First-principles data

Q: What does r2SCAN give for an unsupported 0.7-nm-thick nanosheet with (10-10) faces, made of ruthenium (Ru) [P63/mmc] (6 atomic layers thick, both surfaces Ru-terminated and cut 0.78 Å above the subsurface layer, top surface covered by an ordered F overlayer of 8.7 atoms nm⁻²) (remark: magnetic here, unlike the bulk, perhaps spuriously; functionals differ widely on its moments)?
A: The largest local magnetic moment on any atom is 0.44 Bohr magnetons, the minimum atomic magnetic moment m_min (negative when opposite to the largest moment) is -0.05 Bohr magnetons and the net magnetic moment per 7-atom cell (sum of atomic moments) is 0.55 Bohr magnetons.